DFT results

| Compound | Space group | Method | Remark | Enthalpy of mixing ΔH_mix from the C2/m end members AgSe and AgS [meV per atom] |
|---|---|---|---|---|
| ordered AgSe0.75S0.25 | Pm | PET-OMat-S (machine-learned potential) | doubtful: the cell and its end members may not have kept one structure | 2.888 |